Simulation summary

Crystal, Space group, Functional, Calculated bandgap energy [eV]
C13H7ClN2O2, P-1, HSE06, 3.46
Rb₂RuF₈, "C2/m, #12", HSE06, 3.51
Ca₃MnCl₈, "R-3m, #166", HSE06, 5.40
Pd₂IrTe₂, "Ibam, #72", r2SCAN, 0.00
C₁₄H₄O₆, "P2₁/c, #14", HSE06, 2.48
C14H12Cl2N2, P21/c, HSE06, 2.93
C₃₂H₃₀Mn₂N₂O₁₀, "P-1, #2", HSE06, 2.62
C₈H₁₂Br₄Se, "P-1, #2", r²SCAN+rVV10, 2.59
K₃LiNp₂O₆, "C2/m, #12", r2SCAN, 1.34
Sc₂RhZn, "Fm-3m, #225", r2SCAN, 0.00
Rb₂NaAmI₆, "R-3m, #166", HSE06, 1.73
Ag₆InF₁₂, "R-3, #148", HSE06, 0.33
CuIrSiS₄, "Imma, #74", r2SCAN, 1.40
Bi2NiO6, Pnnm, HSE06, 0.62
Cu₄MgGa₂Al₂O₄(AsO₄)₄, "P1, #1", HSE06, 0.00
BaZrSiO₅, "C2/c, #15", HSE06, 5.65
MnFeF₄, "P2₁/c, #14", HSE06, 3.58
AcFePoO₆, "P-31c, #163", HSE06, 2.57
Y₂Fe₁₇N₃, "P6₃/mmc, #194", r2SCAN, 0.00
RaTe₂, "I4/mcm, #140", r²SCAN+rVV10, 0.85
La4Ir2In5, P2/m, r2SCAN, 0.00
LaNb2N3, Immm, HSE06, 0.00
LuOsPO, "P4/nmm, #129", HSE06, 0.00
C₁₆H₂₄CoN₆O₁₂, "P-1, #2", r²SCAN+rVV10, 2.01